DFT results

(2×1)-reconstructed Si(100) surface with each dimer atom capped by one F, C atom (bonded to H, 2 C and Hf; one of 5 alike) of intact adsorbed HfCp(NMe2)3, θ = 0.85 nm⁻²
functional: PBEsol ΔSCF on r2SCAN+rVV10 geometries
remark: not checked against measurements; partly dissociated, with a bond stretched by over 18%; at best metastable, as a reacted form is lower
C 1s binding energy shift relative to C bonded to H, 2 C and Hf in gas-phase HfCp(NMe2)3: 0.61 eV

α-cristobalite SiO2(101) with OSiMe3 and OH coverages of 2.4 and 2.4 nm⁻², C atom (in a molecule with no bond to the surface; bonded to 2 H and 2 C; one of 2 alike) of intact adsorbed BuNH2, θ = 0.61 nm⁻²
functional: HSE06 ΔSCF on r2SCAN+rVV10 geometries
remark: not checked against measurements; one of several forms of this termination
core-level C 1s binding-energy shift (relative to C bonded to 2 H and 2 C in gaseous BuNH2, a mean over 2 such atoms): -0.82 eV